First-principles data

DFT-HSE06 gives a V$_\text{N}$ center in wurtzite gallium mononitride (charge +2, spin 1/2, about C3v symmetry, nucleus: Ga with 3 N at 1.89 to 1.90 Å, with the most spin, mean of 3 alike) (remark: this charge is never the stable one; the isotropic part lacks core polarization) a principal value of A(⁶⁹Ga) closest to zero of 40.6 MHz, a middle principal value of A(⁶⁹Ga) by magnitude of 40.8 MHz and a ⁶⁹Ga A-tensor eigenvalue of largest magnitude of 123 MHz.
DFT-HSE06 predicts that the V$_\text{O}$-V$_\text{Ga}$ complex in beta-gallia (charge 0, spin 1/2, on the Ga site with 4 O at a mean 1.84 Å and the O site with 3 Ga at a mean 1.91 Å, about Cs symmetry, nucleus: Ga with 6 O at 1.91 to 2.14 Å, 1.98 Å from the atom with the most spin, mean of 2 alike) (remark: the isotropic part lacks core polarization) has a principal value of A(⁶⁹Ga) closest to zero of -84.0 MHz, a middle principal value of A(⁶⁹Ga) by magnitude of -85.0 MHz and a ⁶⁹Ga A-tensor eigenvalue of largest magnitude of -86.9 MHz.
DFT-HSE06 predicts that the H$_\text{i}$-F$_\text{i}$ complex in indium gallium zinc oxide (InGaZnO$_4$) (P2/m) (Ga and Zn ordered in rows, charge +1, spin 1/2, about C1 symmetry, nucleus: Ga with 5 O at 1.88 to 2.07 Å, 1.91 Å from the atom with the most spin) (remark: a lower, rearranged state exists; the isotropic part lacks core polarization) has a principal value of A(⁶⁹Ga) closest to zero of -96.1 MHz, a middle principal value of A(⁶⁹Ga) by magnitude of -97.7 MHz and a ⁶⁹Ga A-tensor eigenvalue of largest magnitude of -105 MHz.
DFT-HSE06 gives a Ga$_\text{As}$ center in zinc blende gallium monoarsenide (charge +1, spin 3/2, about Td symmetry, nucleus: Ga with 3 As at 2.44 Å and 1 Ga at 2.56 Å, 2.56 Å from the atom with the most spin, mean of 4 alike) (remark: the ground state is unsure; the isotropic part lacks core polarization) a principal value of A(⁶⁹Ga) closest to zero of 35.1 MHz, a middle principal value of A(⁶⁹Ga) by magnitude of 35.1 MHz and a ⁶⁹Ga A-tensor eigenvalue of largest magnitude of 99.6 MHz.